First-principles data

Crystal	Space group	Functional	Result
LiCuInF6	P42nm	DFT-r2SCAN	distance between the nearest copper and fluorine atoms 1.92 Å; distance between the nearest lithium and fluorine atoms 1.97 Å; distance between the nearest indium and fluorine atoms 2.04 Å
La2GeSi	Pmc21	DFT-r2SCAN	distance between the nearest germanium and silicon atoms 2.59 Å; distance between the nearest lanthanum and germanium atoms 3.17 Å; distance between the nearest lanthanum and silicon atoms 3.17 Å